First-principles data

At the r2SCAN meta-GGA level, B4 C1 Dy2 in Immm shows an imaginary part of the dielectric constant due to interband transitions at 0.5 eV of 18, an imaginary part of the dielectric constant due to interband transitions at 0.75 eV of 19, an imaginary part of the dielectric constant due to interband transitions at 1 eV of 22, an imaginary part of the dielectric constant due to interband transitions at 1.25 eV of 20, an imaginary part of the dielectric constant due to interband transitions at 1.5 eV of 17 and an imaginary part of the dielectric constant due to interband transitions at 2 eV of 11.
At the r2SCAN meta-GGA level, Y2AgGa2 in C2/m shows an imaginary part of the dielectric constant due to interband transitions at 0.5 eV of 58, an imaginary part of the dielectric constant due to interband transitions at 0.75 eV of 46, an imaginary part of the dielectric constant due to interband transitions at 1 eV of 38, an imaginary part of the dielectric constant due to interband transitions at 1.25 eV of 28, an imaginary part of the dielectric constant due to interband transitions at 1.5 eV of 21 and an imaginary part of the dielectric constant due to interband transitions at 2 eV of 12.
According to r2SCAN meta-GGA, HfTiIr2 in Cmcm has an imaginary part of the dielectric constant due to interband transitions at 0.5 eV of 40, an imaginary part of the dielectric constant due to interband transitions at 0.75 eV of 27, an imaginary part of the dielectric constant due to interband transitions at 1 eV of 28, an imaginary part of the dielectric constant due to interband transitions at 1.25 eV of 29, an imaginary part of the dielectric constant due to interband transitions at 1.5 eV of 30 and an imaginary part of the dielectric constant due to interband transitions at 2 eV of 23.
At the r2SCAN meta-GGA level, the lanthanum platinum germanide La5Pt2Ge5 in C2/m shows an imaginary part of the dielectric constant due to interband transitions at 0.5 eV of 41, an imaginary part of the dielectric constant due to interband transitions at 0.75 eV of 41, an imaginary part of the dielectric constant due to interband transitions at 1 eV of 35, an imaginary part of the dielectric constant due to interband transitions at 1.25 eV of 28, an imaginary part of the dielectric constant due to interband transitions at 1.5 eV of 20 and an imaginary part of the dielectric constant due to interband transitions at 2 eV of 15.
According to r2SCAN meta-GGA, B2 S1 V5 in I4/mcm has an imaginary part of the dielectric constant due to interband transitions at 3 eV of 17 and an imaginary part of the dielectric constant due to interband transitions at 5 eV of 12.
At the r2SCAN meta-GGA level, Ru2HfGa intermetallic in P4/mmm shows an imaginary part of the dielectric constant due to interband transitions at 3 eV of 21 and an imaginary part of the dielectric constant due to interband transitions at 5 eV of 11.
At the r2SCAN meta-GGA level, CaMg3Pd2 in P6/mmm shows an imaginary part of the dielectric constant due to interband transitions at 3 eV of 4.9 and an imaginary part of the dielectric constant due to interband transitions at 5 eV of 3.5.
According to r2SCAN meta-GGA, MgMnRu2C in P4/mmm has an imaginary part of the dielectric constant due to interband transitions at 3 eV of 16 and an imaginary part of the dielectric constant due to interband transitions at 5 eV of 7.5.
According to r2SCAN meta-GGA, the samarium nickel antimonide SmNi2Sb2 in P4/nmm has an imaginary part of the dielectric constant due to interband transitions at 0.5 eV of 51, an imaginary part of the dielectric constant due to interband transitions at 0.75 eV of 48, an imaginary part of the dielectric constant due to interband transitions at 1 eV of 26, an imaginary part of the dielectric constant due to interband transitions at 1.25 eV of 21, an imaginary part of the dielectric constant due to interband transitions at 1.5 eV of 19 and an imaginary part of the dielectric constant due to interband transitions at 2 eV of 18.
According to r2SCAN meta-GGA, ZrAg3In intermetallic in Cmcm has an imaginary part of the dielectric constant due to interband transitions at 3 eV of 13 and an imaginary part of the dielectric constant due to interband transitions at 5 eV of 7.6.
According to r2SCAN meta-GGA, As1 Cu1 Te1 in C2/m has an imaginary part of the dielectric constant due to interband transitions at 0.5 eV of 23, an imaginary part of the dielectric constant due to interband transitions at 0.75 eV of 13, an imaginary part of the dielectric constant due to interband transitions at 1 eV of 16, an imaginary part of the dielectric constant due to interband transitions at 1.25 eV of 16, an imaginary part of the dielectric constant due to interband transitions at 1.5 eV of 16 and an imaginary part of the dielectric constant due to interband transitions at 2 eV of 14.
At the r2SCAN meta-GGA level, SrIrAl in Pbcm shows an imaginary part of the dielectric constant due to interband transitions at 0.5 eV of 57, an imaginary part of the dielectric constant due to interband transitions at 0.75 eV of 28, an imaginary part of the dielectric constant due to interband transitions at 1 eV of 20, an imaginary part of the dielectric constant due to interband transitions at 1.25 eV of 19, an imaginary part of the dielectric constant due to interband transitions at 1.5 eV of 17 and an imaginary part of the dielectric constant due to interband transitions at 2 eV of 19.